[r2SCAN] BaMgMn2O6 (P-31m, no. 162) (remark: the magnetic order is undecided): magnetization M = 0.60 μB/atom
[r2SCAN] ZrSn2O6 (Pbcn, no. 60): a-axis lattice thermal conductivity at room temperature (r2SCAN, phonon BTE) = 11.82 W/(m·K), lattice thermal conductivity along the b axis at room temperature (BTE, r2SCAN) = 11.02 W/(m·K), phonon thermal conductivity along the c axis at room temperature from r2SCAN Boltzmann transport calculations = 13.69 W/(m·K), phonon mean free path at 50% cumulative lattice thermal conductivity at room temperature (BTE, r2SCAN) = 69.4 nm, isotope-pure κph at room temperature, averaged over directions (BTE, r2SCAN) = 12.49 W/(m·K), relative weight of four-phonon processes in the scattering of heat-conducting phonons at room temperature (r2SCAN Boltzmann transport) = 2.0 %
[r2SCAN+rVV10] Mg5OS4 (P3m1): K0 = 80 GPa
[r2SCAN+U] NdCr19O48 (R3) (remark: without scattering by spins): a-axis lattice thermal conductivity κ_lat at room temperature (r2SCAN+U, phonon BTE) = 0.75 W/(m·K), b-axis κL at room temperature from the phonon BTE with r2SCAN+U = 0.75 W/(m·K), phonon thermal conductivity in the c direction at room temperature from the BTE with r2SCAN+U force constants = 0.79 W/(m·K), lattice thermal conductivity along the most conductive direction at room temperature (BTE, r2SCAN+U) = 0.79 W/(m·K), directionally averaged isotopically pure lattice thermal conductivity κ_lat at room temperature from the Boltzmann transport equation with r²SCAN+U = 0.77 W/(m·K)
[r2SCAN] Mo2As(001) (P4/nmm, no. 129): surface energy per unit area = 1.05 J/m^2
[r2SCAN] ZnAl4 (I4/m): mass density = 3.67 g/cc, E_hull (compound itself excluded from the hull) = 29 meV per atom, atomization energy per atom = 3.14 eV/atom, DOS at the Fermi level = 0.34 per eV per atom
[HSEsol] Rb4LiSn8TeBr3Cl16 (P1, no. 1): clamped-ion dielectric permittivity ε(∞) = 3.82, minimum optical phonon frequency at q = 0 = 23 cm-1, highest Γ-point phonon frequency including LO–TO splitting = 413 cm-1
[r2SCAN+rVV10] Sr3Ge2N2 (P2_1/m, no. 11): magnetization M = 0.00 μB/atom
[a learned potential, in random cells that it relaxed and DFT didn't] Lu3SiSe2 (Immm), pair: Se Si: MLIP ordering energy (MLIP-relaxed cells, no DFT relaxation) = 30 meV per atom
[r2SCAN, from the optical spectrum] Y2Sc3S6 (C2/m): ωp,intra = 4.30 eV
[PBEsol] Co3BeSi4 (I-4m2, no. 119): modulus of elasticity in shear = 86 GPa, Young's modulus of elasticity = 226 GPa
[r2SCAN] Os3GaAlGe3(113) (P-4, no. 81) (remark: may be polar): surface energy per unit area = 2.03 J/m^2
[r2SCAN] FeCo2Ni3Pt3 (C2), (20-1) surface: work function = 5.02 eV
[r2SCAN+rVV10] BaSn3S4(3-1-21) (R3, no. 146): surface energy per unit area = 0.43 J/m^2
[r2SCAN] MgNi6As4 (P-6m2): r2SCAN resistivity of a square wire of width 8 nm at room temperature, including any spin-orbit correction = 35.0 μΩ cm, Drude relaxation time at room temperature (r2SCAN, with any spin-orbit correction) = 11.1 fs, electrical resistivity due to phonon scattering at 77 K in the Ziman approximation, using r2SCAN with any correction for spin-orbit interaction = 5.89 μΩ cm, plasma frequency ωp (r²SCAN, with any spin-orbit correction) = 3.60 eV, (1/ρ)(dρ/dT) of the phonon-limited resistivity at room temperature in r2SCAN with any SOC correction = 0.357 % per K, resistivity along the most resistive direction divided by that along the least resistive (r²SCAN, any spin-orbit correction included) = 1.80
[r2SCAN+rVV10] AlRuSbS2 (Pca2_1, no. 29): magnetization M = 0.00 μB/atom